| Crystal | Symmetry | Method | Result |
|---|---|---|---|
| CsThS2F | P21/m | r²SCAN+rVV10 | hole effective mass along the c axis 2.1 mₑ; hole effective mass along the b axis 2.5 mₑ |
| PrSO5H | P21/c, monoclinic | DFT (r2SCAN) | effective mass of holes in a direction inclined at 4° to [10−1] 1.7 mₑ; hole effective mass m_h* at 22° from the (100) normal 3.9 mₑ; hole effective mass along the b axis 42 mₑ |
| Ti3Pb4TeO13 | R3m, rhombohedral | DFT (r2SCAN) | valence-band hole effective mass within the ab plane 1.5 mₑ; hole effective mass along the c axis 1.8 mₑ |
| C3H14F2N2O13S2U2 | P21 | r²SCAN+rVV10 | hole effective mass along the b axis 16 mₑ; hole effective mass along the a axis 17 mₑ |
| CsPbCoCl5 | C2/c | r²SCAN+U+rVV10 | hole effective mass along the c axis 0.76 mₑ; hole effective mass along the b axis 5.2 mₑ; effective hole mass m_h along the reciprocal axis a* 13 mₑ |
| Nb2YPmO8 | I-4, tetragonal | DFT (r2SCAN) | valence-band hole effective mass within the ab plane 2.4 mₑ; hole effective mass along the c axis 5.3 mₑ |
| RbBrCl6 | C2/m, monoclinic | r²SCAN+rVV10 | hole effective mass m_h* at 21° from the (001) normal 1.5 mₑ; hole effective mass along the b axis 2.2 mₑ; effective mass of holes in a direction inclined at 9° to [10−1] 5.2 mₑ |
| Sr2CdAsP | Cmc21 | r²SCAN+rVV10 | hole effective mass along the a axis 0.22 mₑ; hole effective mass along the b axis 0.98 mₑ; hole effective mass along the c axis 1.5 mₑ |